## K2ClBr [R-3m, #166], +3% uniaxial strain along [11-20]
PBEsol+D3(BJ) results
calculated bandgap energy: 4.31 eV

## PtCuAsS2 [Cmc21, #36], +1.2% uniaxial strain along [010]
optB88-vdW results
calculated bandgap energy: 0.00 eV

## CaF2 [P42/mnm, #136]
HSE06@PBE results
calculated bandgap energy: 8.92 eV
observed: CaF2 (Fm-3m): band gap 12.2 eV

## Pb2TiHfO6 [P4/mmm, #123], at 8 GPa
LDA+U results
calculated bandgap energy: 1.95 eV